{"compound": "perovskite rubidium manganese fluoride", "space_group": "Pm-3m", "method": "r2SCAN+U", "mass per unit volume [g/cm³]": 4.29, "energy relative to competing phases [meV per atom]": -26, "expt.": "density = 4.298 g/cm³ (single crystal, 298 K, X-ray lattice constant)"}
{"compound": "B4 magnesium selenide", "method": "r2SCAN+rVV10", "mass per unit volume [g/cm³]": 3.29, "energy relative to competing phases [meV per atom]": 19, "cohesive energy [eV/atom]": 3.71, "expt.": "MgSe (phase not stated): cohesive energy = 662 kJ/mol, or 3.43 eV per atom (heats of formation); MgSe (rock salt, Fm-3m): density = 4.21 g/cm³"}
{"compound": "Sn2SiO6", "space_group": "P2_1", "method": "r2SCAN+rVV10", "mass per unit volume [g/cm³]": 5.62, "energy relative to competing phases [meV per atom]": 45, "cohesive energy [eV/atom]": 5.48}
{"compound": "B46C13", "space_group": "P1", "method": "r²SCAN", "mass per unit volume [g/cm³]": 2.58, "energy relative to competing phases [meV per atom]": 18, "cohesive energy [eV/atom]": 6.61}
{"compound": "CsAg", "space_group": "Pm-3m", "method": "r²SCAN", "mass per unit volume [g/cm³]": 4.58, "cohesive energy [eV/atom]": 1.67, "total density of states (TDOS) at E_F [per eV per atom]": 0.025}
{"compound": "Ba2TiSiP4", "space_group": "Cmc2_1", "method": "r²SCAN", "mass per unit volume [g/cm³]": 3.66, "energy relative to competing phases [meV per atom]": 98, "cohesive energy [eV/atom]": 4.37}
{"compound": "La3CuO5", "space_group": "C2/m", "method": "r²SCAN", "mass per unit volume [g/cm³]": 5.75, "energy relative to competing phases [meV per atom]": 41, "cohesive energy [eV/atom]": 6.45}
{"compound": "Cu2RuO4", "space_group": "P2/m", "method": "r²SCAN", "mass per unit volume [g/cm³]": 6.36, "energy relative to competing phases [meV per atom]": 92, "cohesive energy [eV/atom]": 4.50}
{"compound": "Nb4Mn2Be5Si", "space_group": "Amm2", "method": "r²SCAN", "mass per unit volume [g/cm³]": 6.05, "energy relative to competing phases [meV per atom]": 91, "cohesive energy [eV/atom]": 4.93, "total density of states (TDOS) at E_F [per eV per atom]": 0.58}
{"compound": "ZrO2 (zirconium dioxide)", "space_group": "Pbcn", "method": "r²SCAN", "mass per unit volume [g/cm³]": 5.48, "cohesive energy [eV/atom]": 7.49, "expt.": "ZrO2 (P21/c): cohesive energy = 7.59 eV per atom (atomization enthalpy at 298 K, from measured heats, thermochemical cycle); ZrO2 (baddeleyite, P21/c): density = 5.69 g/cm³"}
{"compound": "GeSeS", "space_group": "Pmmn", "method": "r2SCAN+rVV10", "mass per unit volume [g/cm³]": 4.26, "energy relative to competing phases [meV per atom]": 41, "cohesive energy [eV/atom]": 3.59, "expt.": "GeSeS (β): density = 3.6 g/cm³ (after shock compression)"}
{"compound": "Cu5GaO4", "space_group": "P-3m1", "method": "r²SCAN", "mass per unit volume [g/cm³]": 6.32, "energy relative to competing phases [meV per atom]": 48, "cohesive energy [eV/atom]": 4.23, "total density of states (TDOS) at E_F [per eV per atom]": 0.17}
{"compound": "Y2Ge3N4", "space_group": "P2_1", "method": "r²SCAN", "mass per unit volume [g/cm³]": 5.29, "energy relative to competing phases [meV per atom]": 265, "cohesive energy [eV/atom]": 5.01}
{"compound": "BaCaPtAs2", "space_group": "Cmcm", "method": "r²SCAN", "mass per unit volume [g/cm³]": 6.80, "energy relative to competing phases [meV per atom]": 85, "cohesive energy [eV/atom]": 4.24, "total density of states (TDOS) at E_F [per eV per atom]": 0.39}
{"compound": "Hf2PtAl", "space_group": "Amm2", "method": "r²SCAN", "mass per unit volume [g/cm³]": 12.81, "cohesive energy [eV/atom]": 6.27, "total density of states (TDOS) at E_F [per eV per atom]": 0.782}
{"compound": "BaCa2O3", "space_group": "P3", "method": "r²SCAN", "mass per unit volume [g/cm³]": 4.41, "energy relative to competing phases [meV per atom]": 68, "cohesive energy [eV/atom]": 5.45}